Computed values

[r2SCAN+rVV10] ordered AlSb0.75As0.25 (P-43m), P in an interstitial position, ordered alloy: r_min(P–Al), charge state q = +1 = 2.26 angstrom, r_min(P–Al), charge state q = -1 = 2.31 angstrom